At the r²SCAN level, ScZr₂P₂ in P4/mbm shows a free-carrier plasma frequency of 1.94 eV, an RMS Fermi velocity of 2.46 ×10⁵ m/s, a ρλ of 33.6 ×10⁻¹⁶ Ω m², a ħω_p,min of 1.42 eV, a maximum Drude plasma frequency of 2.71 eV and a resistivity × MFP along the best axis of 17.8 ×10⁻¹⁶ Ω m².